DFT results

r²SCAN gives a Zn atom (bonded to 4 O; 3.10 Å from the defect) at an O vacancy holding one H (charge -1; as H on metal; the missing O was bonded to 2 In and 1 Zn; nearest metals In at 1.7 Å, Zn at 1.8 Å, In at 2.6 Å, Zn at 2.8 Å and In at 3.0 Å) in amorphous In-Zn oxide (In:Zn = 1:5) (remark: not checked against measurements; a learned potential made the glass; it may ionize in a larger cell; metals trap two of the electrons, and in HSE06 such forms are almost never as stable as charge +1; without the cell's charged background, about 0.2 eV higher per unit of positive charge; with the core hole its sign may differ) a Zn 1s binding energy shift without final-state effects, relative to the Zn average in the defect-free film of -0.31 eV and a Zn 1s BE shift (initial state only, same atom, defective minus pristine) of -0.06 eV. r2SCAN with a full core hole gives an O atom (neighbours Zn at 1.85 Å (which has 3 O), Zn at 1.93 Å (4 O), In at 2.07 Å (5 O); 3.37 Å from the defect) at an O vacancy (charge +2; the missing O was bonded to 1 Ga and 3 Zn; nearest metals Zn at 2.3 Å, Zn at 2.4 Å, Zn at 2.6 Å, Ga at 3.0 Å and Zn at 3.4 Å) in amorphous 2:1:3 indium-gallium-zinc oxide (broadened by 1 eV, energy scale aligned to the experimental peak of ZnO) (remark: not checked against measurements; a learned potential made the glass) an O K-edge absorption cross section at the 1st of 4 peaks of 0.96 Mb, an oxygen K-edge photoabsorption cross section at peak 2 of 4 of 0.92 Mb, an oxygen K-edge X-ray absorption cross section at peak 3 of 4 of 0.75 Mb and an oxygen K-edge X-ray absorption cross section at peak 4 of 4 of 0.52 Mb. PBEsol on r2SCAN+rVV10 geometries predicts that a polar Pca2_1 ZrO₂(001) slab between the Ti faces of two TiN(111) electrodes shorted together (8 cation planes thick, rock-salt TiN strained to fit the film, abrupt single-domain model, polarization counted from cubic fluorite, with 1/2 H added for each outermost cation at its top interface, polarized away from the top interface) (remark: not checked against measurements; a band edge is near the Fermi level in r2SCAN+rVV10, so carriers may spill into the film) has an out-of-plane internal field E_int in the film (positive if parallel to the polarization) of -2.0 MV/cm. HSE06-D3(BJ)//r2SCAN+rVV10 with a ωB97M-V cluster correction predicts that the reaction CH3* + H* → CH4(g) (recombinative desorption) at two top atoms that face each other across a trough (Ge-CH3 and Sn-H) on otherwise H-passivated Ge(110) surface (1.36 nm² simulation cell) (remark: not checked against measurements) has a reaction energy to the separated products of 1.42 eV, a ΔEr to the adsorbed product state, prior to desorption of 1.13 eV and a desorption energy of the gas-phase product of 0.29 eV.